PBEsol predicts that orthorhombic W3GeO8 (space group #71) has an electronic density of states near the Fermi level (within about 0.4 eV) of 0.342 states/eV per atom, a shear modulus (VRH average) of 101.2 GPa, a polycrystalline Young's modulus (Hill) of 268.8 GPa, a highest Γ-point phonon frequency of the simulation cell of 798.4 1/cm, a νH of 0.328 and a longitudinal sound speed in the polycrystalline material of 6.379 km/s.

HSE12 predicts that orthorhombic CaCu2Si2N (space group #69) has an electronic density of states near the Fermi level (within about 0.4 eV) of 0.214 states/eV per atom.

LDA predicts that monoclinic NbAl (space group #12) has an electronic density of states near the Fermi level (within about 0.4 eV) of 0.499 states/eV per atom.

rVV10 predicts that trigonal W3SnS6Se2 (space group #156) has an electronic density of states near the Fermi level (within about 0.4 eV) of 0.091 states/eV per atom, a shear modulus (VRH average) of 23.90 GPa, a polycrystalline Young's modulus (Hill) of 62.41 GPa, an elastic stiffness coefficient c11 of 184.7 GPa, an elastic stiffness coefficient c12 of 51.74 GPa and an elastic stiffness coefficient c13 of 12.32 GPa.

PBEsol gives monoclinic YSc3Al4Sn4 (space group #8) an electronic density of states near the Fermi level (within about 0.4 eV) of 0.417 states/eV per atom, a shear modulus (VRH average) of 33.17 GPa, a polycrystalline Young's modulus (Hill) of 86.71 GPa, a νH of 0.307, a longitudinal sound speed in the polycrystalline material of 4.769 km/s and a polycrystalline transverse sound velocity of 2.518 km/s.

optPBE-vdW gives LuBiO2 (space group R-3m) an electronic density of states near the Fermi level (within about 0.4 eV) of 0.165 states/eV per atom.

PBEsol gives tetragonal Zr8Co2NiPd (space group #89) an electronic density of states near the Fermi level (within about 0.4 eV) of 1.198 states/eV per atom, a shear modulus (VRH average) of 25.74 GPa, a polycrystalline Young's modulus (Hill) of 72.52 GPa, a highest Γ-point phonon frequency of the simulation cell of 221.3 1/cm, a mixing energy relative to Zr4CoNi and Zr4CoPd in the I422 structure of -3.665 meV/atom and a νH of 0.408.

r²SCAN+D3(BJ) gives monoclinic NbTeS (space group #10) an electronic density of states near the Fermi level (within about 0.4 eV) of 0.514 states/eV per atom, a highest Γ-point phonon frequency of the simulation cell of 345.4 1/cm and a mixing energy relative to NbTe2 and NbS2 in the P-3m1 structure of -5.924 meV/atom.

optB88-vdW predicts that monoclinic Y2HfN3 (space group #12) has an electronic density of states near the Fermi level (within about 0.4 eV) of 0.186 states/eV per atom.

SCAN+rVV10 gives Ta2Nb2Mo3Pt (space group Pmmm) an electronic density of states near the Fermi level (within about 0.4 eV) of 0.599 states/eV per atom and a mixing energy relative to Nb4Mo3Pt and Ta4Mo3Pt in the Pmmm structure of -0.465 meV/atom.

HSE06 gives Y3Co2Ni (space group P4/mmm) an electronic density of states near the Fermi level (within about 0.4 eV) of 0.443 states/eV per atom, an electron spin polarization in an energy window around EF of 19.44 % and a largest on-site spin moment of 1.567 μ_B.

AM05 gives MoPt3 (space group P63/mmc) an electronic density of states near the Fermi level (within about 0.4 eV) of 0.825 states/eV per atom.